RPBE//rev-vdW-DF2 predicts that *MoO2I2 → *MoOI2 + *O on Mo(110) predosed with oxygen to 10.7 atoms nm⁻² (lateral cell area: 1.12 nm²) (remark: the layer rearranges into a higher form than its reference, and a lower one may exist; it may split as it lands; the layer has a lower arrangement that the search missed; the barrier may be far too high, as the path may not begin at the reactant's lowest pose) has an activation barrier from the adsorbed reactant of 0.48 eV.
RPBE//rev-vdW-DF2 gives the loss of one F atom from adsorbed PF2O to the Rh(100) surface, leaving PFO* and F* an activation barrier from the adsorbed reactant of 0.99 eV.
rev-vdW-DF2 gives the reaction SiHOC(CH3)(CHC(CH3)(O))* → SiOC(CH3)(CHC(CH3)(O))* + H* on Sc/Si-terminated ScSi(010) (axes c < a < b) (remark: this method missed its lab check; the barrier may be too low, as DFT didn't follow the whole path) an activation barrier from the adsorbed reactant of 0.80 eV.
RPBE//rev-vdW-DF2 gives the reaction Hf(NH2)CpCl3* → Hf(HCl)Cp(NH)Cl2* on Hf/N-terminated HfN(100) (remark: the path's real top is probably higher; probably too high; only an estimate, as no saddle converged) an activation barrier from the adsorbed reactant of 2.55 eV.
RPBE//rev-vdW-DF2 predicts that the formation of SiCl* and Cl* from SiCl2* on the Co/Si-terminated CoSi(100) slab with O preadsorbed at an areal density of 10.2 nm⁻² (lateral cell area: 1.17 nm²) (remark: the surface itself rearranges; the layer rearranges into a lower form than its reference; the saddle has no imaginary mode on a rigid slab; counts from the reactant's rearranged layer; may include a further rebuilding of the surface; the top lies below the separated reactants or products) has an activation barrier from the adsorbed reactant of -0.01 eV.
RPBE//rev-vdW-DF2 gives the reaction Al(iPr-amd)(C2H5)2* → Al(C2H5)2* + iPr-amd* on Al/Cu-terminated θ-CuAl2(101) (iPr-amd: N,N'-diisopropylacetamidinate) (remark: the reactant is unbound in this method, so this means little) an activation barrier from the adsorbed reactant of 0.17 eV.
r²SCAN+rVV10//rev-vdW-DF2 gives the reaction AlH3* → AlH2* + H* on Al-terminated NiAl(100) (remark: the same calculation in rev-vdW-DF2 missed its lab check) an activation barrier from the adsorbed reactant of 0.50 eV and an energy of the transition state relative to the gas-phase reactant of -2.74 eV.
RPBE//rev-vdW-DF2 gives dissociation of adsorbed Al(CH3)3Cl into adsorbed Al(CH3)2Cl and CH3 on the Al-terminated (110) surface of D0₂₃ ZrAl3 an activation barrier from the adsorbed reactant of 0.43 eV.
rev-vdW-DF2 gives the reaction Ru(Me-amd)2(CO)2* → Ru(Me-amd)(CO)2* + Me-amd* on Ru(0001) precovered with 1.9 Me-amd per nm² (1.59 nm² cell, Me-amd: N,N'-dimethylacetamidinate) (remark: this method missed its lab check on clean surfaces' barriers) an activation barrier from the adsorbed reactant of 0.43 eV and an energy of the transition state relative to the gas-phase reactant of -3.01 eV.
r²SCAN+rVV10//rev-vdW-DF2 gives the reaction Mo((CH3)3CNH)((CH3)3CN)N* → Mo((CH3)3CN)N* + (CH3)3CNH* on Mo/N-terminated β-Mo2N(001) (remark: the same calculation in rev-vdW-DF2 missed its lab check) an activation barrier from the adsorbed reactant of 1.06 eV.
rev-vdW-DF2 predicts that the reaction N2H4* → NH2NH* + H* on Ir(211) precovered with 1.6 (MeCp) per nm² (1.82 nm² cell) (remark: this method missed its lab check on clean surfaces' barriers) has an activation barrier from the adsorbed reactant of 0.56 eV and a reverse activation barrier from the separately adsorbed products of 1.23 eV.
rev-vdW-DF2 predicts that SiH2Br* → SiH2* + Br* on Si-terminated HfSi(210) (b < c < a) (remark: this method missed its lab check) has an activation barrier from the adsorbed reactant of 0.35 eV.
optB88-vdW//rev-vdW-DF2 gives the reaction CH3* → CH2* + H* on Si-terminated TaSi2(10-12) precovered with 7.9 CH3 per nm² (lateral cell area: 1.53 nm²) (remark: the same calculation in rev-vdW-DF2 missed its lab check on clean surfaces' barriers; the surface itself rearranges; the layer rearranges into a higher form than its reference, and a lower one may exist; the layer has a lower arrangement that the search missed) an activation barrier from the adsorbed reactant of 0.59 eV.
rev-vdW-DF2 gives the dissociation step *CH2NN → *CH2 + *N2 on the (111) facet of Pt (remark: this method missed its lab check) an activation barrier from the adsorbed reactant of 0.44 eV.
optB88-vdW//rev-vdW-DF2 predicts that the reaction CH3C(CH2)CH2* → CH3C(CH)CH2* + H* on Al/Cu-terminated η2-CuAl(001) (axes b < c < a) (remark: the same calculation in rev-vdW-DF2 missed its lab check) has an activation barrier from the adsorbed reactant of 1.29 eV.
optB88-vdW//rev-vdW-DF2 gives the reaction Co(EtCp)2* → Co(cyclo[C(CHCH3)CHCHCHCH])(EtCp)* + H* on Si-terminated CoSi2(111) precovered with 5.4 Cl per nm² (lateral cell area: 1.49 nm²) (remark: the same calculation in rev-vdW-DF2 missed its lab check on clean surfaces' barriers; includes a transfer of charge that depends on the cell, and is probably overstated) an activation barrier from the adsorbed reactant of 1.34 eV.
RPBE//rev-vdW-DF2 gives the reaction Rh(CH2CHCH2)(CO)2* → Rh(CH2CHCH)(CO)2* + H* on Si-terminated MnP-type RhSi(011) (axes b < a < c) precovered with 12.6 Si per nm² (1.58 nm² cell) (remark: an adsorbed state may be short-lived; the surface itself rearranges; the search may have missed a lower arrangement of the layer) an activation barrier from the adsorbed reactant of 1.39 eV.
rev-vdW-DF2 predicts that the reaction Mo((CH3)3CN)2(N(CH3)2)2* → Mo((CH3)3CN)2(CH3NCH2)(N(CH3)2)* + H* on Si-terminated tetragonal MoSi2(112) precovered with 3.6 I per nm² (1.65 nm² cell) (remark: this method missed its lab check on clean surfaces' barriers) has an activation barrier from the adsorbed reactant of 1.65 eV.
RPBE//rev-vdW-DF2 gives the reaction H2* → 2 H* on Al/Ir-terminated IrAl(110) precovered with 3.9 Al per nm² (lateral cell area: 1.02 nm²) an activation barrier from the adsorbed reactant of 1.31 eV, a reverse activation barrier from the separately adsorbed products of 2.56 eV and an energy of the transition state relative to the gas-phase reactant of 1.32 eV.
rev-vdW-DF2 predicts that the reaction Al(C2H5)(Cp)* → Al(Cp)* + C2H5* on Al/Ru-terminated RuAl(110) (remark: this method missed its lab check; an adsorbate's ring lies on the surface, and has nearly left its metal) has an activation barrier from the adsorbed reactant of 0.49 eV.
RPBE//rev-vdW-DF2 predicts that the reaction ScCp2Cl* → Sc(cyclo[CCHCHCHCH])CpCl* + H* on Al/Sc-terminated Al3Sc(111) precovered with 6.9 CH3 per nm² (lateral cell area: 2.03 nm²) (remark: the barrier may be far too high, as the path may not begin at the reactant's lowest pose; the surface itself rearranges; the layer rearranges into a higher form than its reference, and a lower one may exist; the reactant is unbound in this method, so this means little) has an activation barrier from the adsorbed reactant of 2.25 eV.
rev-vdW-DF2 gives the reaction SiF3CH3* → CH3* + SiF3* on Si-terminated ZrSi2(021) (axes c < a < b) (remark: this method missed its lab check) an activation barrier from the adsorbed reactant of 1.46 eV and an energy of the transition state relative to the gas-phase reactant of 1.17 eV.
r²SCAN+rVV10//rev-vdW-DF2 gives the elementary step SiF4* → SiF3* + F* on the Si-precovered (10.1 per nm²) Si-terminated PtSi(011) surface, axes b < a < c (lateral cell area: 1.58 nm²) (remark: the same calculation in rev-vdW-DF2 missed its lab check on clean surfaces' barriers) an activation barrier from the adsorbed reactant of 0.87 eV, a reverse activation barrier from the separately adsorbed products of 1.58 eV and an energy of the transition state relative to the gas-phase reactant of 0.58 eV.
r²SCAN+rVV10//rev-vdW-DF2 gives the reaction Ti(CH3)2Cp2* → Ti(cyclo[CCHCHCHCH])(CH3)2(Cp)* + H* on Si-terminated C54-TiSi2(111) precovered with 2.8 (Cp) per nm² (lateral cell area: 1.82 nm²) (remark: the same calculation in rev-vdW-DF2 missed its lab check on clean surfaces' barriers; the surface itself rearranges) an activation barrier from the adsorbed reactant of 1.67 eV, an energy of the transition state relative to the gas-phase reactant of 0.82 eV and an energy of the transition state less that on the clean surface, both relative to the gas of 0.43 eV.
optB88-vdW//rev-vdW-DF2 gives SiH3N(CH3)2(ads) → N(CH3)2(ads) + SiH3(ads) on the Si-terminated (10-12) surface of NbSi2 at a CH3O precoverage of 3.9 nm⁻² (lateral cell area: 1.53 nm²) (remark: the same calculation in rev-vdW-DF2 missed its lab check on clean surfaces' barriers; an adsorbed state may be short-lived; only an estimate, as no saddle converged; further bonds break past the saddle) an activation barrier from the adsorbed reactant of 0.29 eV.
RPBE//rev-vdW-DF2 gives Si2H6* dissociation to SiH3SiH2* + H* on the (110) face of Si-terminated Mo3Si carrying 3.7 N(CH3)2 per nm² (lateral cell area: 1.35 nm²) (remark: the layer rearranges into a higher form than its reference, and a lower one may exist; an adsorbate has partly split; an adsorbed state may be short-lived; the saddle has no imaginary mode on a rigid slab; the search may have missed a lower arrangement of the layer) an activation barrier from the adsorbed reactant of 0.18 eV.